Simulation summary

Hf2Al3Ge2 (space group C2/m) / r2SCAN / d$_{NN}$(Al–Ge) 2.64 Å / d$_{NN}$(Hf–Al) 2.80 Å
tetragonal InGa$_{8}$ (space group I4/mmm) / r2SCAN / Ga–Ga nearest-neighbor distance 2.75 Å / d$_{NN}$(In–Ga) 2.95 Å
monoclinic Na$_{3}$LiCe$_{2}$S$_{6}$ (space group C2/m) / r2SCAN / d$_{NN}$(Ce–S) 2.72 Å / d$_{NN}$(Li–S) 2.81 Å / d$_{NN}$(Na–S) 2.86 Å
tetragonal PuPb$_{2}$ (space group I4$_{1}$/amd) / r2SCAN / d$_{NN}$(Pu–Pb) 3.30 Å / Pb–Pb nearest-neighbor distance 3.33 Å